SnBiSbTe4 (space group C2/m)
functional: PET-MAD-S 1.6 (machine-learned potential)
elastic Debye temperature: 139.0 K